Computed values

RuO4 adsorbed on Si0.5Ge0.5(100)-(2×1), with one Cl on each dimer atom (coverage 0.82 per nm², reacted: split into RuO2 (on Ge and Si), O (on Ge and Si) and O (on Si), 2 Ru-O bonds opened) was studied in RPBE-D3//r2SCAN+rVV10 (remark: not checked against measurements; one random arrangement of the alloy; other products may be lower), where its energy change on reactive adsorption of the gas-phase molecule (negative if exothermic) equals -4.14 eV.
Within PBEsol ΔSCF on r2SCAN+rVV10 geometries, a Cl atom (bonded to Si) of intact adsorbed SiCl4 on beta-Si₃N₄ (0001) (clean surface) (0.67 nm⁻² coverage) (remark: its lab check passed, but had no case like this; the surface is metastable, as it has a lower form; at best metastable, as a reacted form is lower; less sure, as electrons probably drifted into a level that the hole pulls down) is found to have a binding energy E_b of the chlorine 2p3/2 level with respect to the vacuum level of the surface without adsorbates (calibrated to one measured line) of 205.81 eV.